Computed values

Compound & System & Theory & Remark & ΔE$_{seg}$ from a substitutional site in bulk CoSi$_{2}$ (negative = attractive) [eV] \\
\hline
Si_Co substitutional defect at the Σ5 (310)[001] symmetric tilt GB in CoSi$_{2}$ (fluorite) & replacing Co at a distance of 0.2 Å from the grain-boundary plane, 0.89 nm² per antisite atom & r²SCAN & not checked against measurements & -1.24 \\